Calculated properties

Ag2PbO2 (space group C2/c) was studied in r²SCAN, where its shortest center-to-vertex distance in the Ag coordination polyhedron equals 2.095 Å and its d_max from Ag to its first coordination shell equals 2.097 Å.

monoclinic NiPdAg₂O₄ (space group P2/m, monoclinic) was studied in r²SCAN, where its shortest center-to-vertex distance in the Ag coordination polyhedron equals 2.099 Å and its d_max from Ag to its first coordination shell equals 2.167 Å.

Within GGA-PBEsol, monoclinic AgCNS (space group C2/c, monoclinic) is found to have a shortest center-to-vertex distance in the Ag coordination polyhedron of 2.102 Å and a d_max from Ag to its first coordination shell of 2.102 Å.

monoclinic AgAuS₂ (space group C2/m, monoclinic) was studied in r2SCAN+D3(BJ), where its shortest center-to-vertex distance in the Ag coordination polyhedron equals 2.444 Å and its d_max from Ag to its first coordination shell equals 2.444 Å.

CsAgAsCl6 (space group C2) was studied in r²SCAN, where its shortest center-to-vertex distance in the Ag coordination polyhedron equals 2.448 Å and its d_max from Ag to its first coordination shell equals 2.497 Å.

Within r²SCAN, Au3Ag2 (space group C2/m) is found to have a shortest center-to-vertex distance in the Ag coordination polyhedron of 2.894 Å and a d_max from Ag to its first coordination shell of 2.927 Å.

Ag2CdSiSe3Te (space group Cm) was studied in HSE, where its shortest center-to-vertex distance in the Ag coordination polyhedron equals 2.659 Å and its d_max from Ag to its first coordination shell equals 2.781 Å.